DFT results

compound, case, method, remark, "Eb,F (positive if bound) w.r.t. interstitial F 4.7 Å into amorphous Si3N4 at EF = EV(GaN) [eV]", "binding energy of F referenced to interstitial F (4.7 Å into the amorphous Si3N4), Fermi energy at mid-gap of GaN, positive = bound [eV]", "fluorine binding energy relative to the interstitial 4.7 Å inside amorphous Si3N4, with the Fermi level at the GaN conduction band minimum (positive if bound) [eV]"
two-Si-coordinated N dangling bond with extra F near the interface of Si3N4 and the polar faces of GaN, "Ga-face (0001) GaN/a-Si3N4 interface 1, 5.4 Å into the Si3N4", DFT-r2SCAN, "one site in one model; the site was built around H, so may be tight; a lower structure may be missing; the passivant doesn't stay bonded at the defect; the defect moves or rebonds away from this site; not checked against measurements", -0.77, 0.05, -0.78